Calculated properties

crystal	case	functional	minimum adsorbate–surface Cl–Ni distance [Å]	minimum adsorbate–surface Cl–Si distance [Å]
atomic Cl adsorbed on Ni-terminated δ-Ni2Si(100) (axes b < a < c) precovered with 2.9 CH2CHCH2 per nm²	1.05 nm² cell	rev-vdW-DF2	2.30	2.36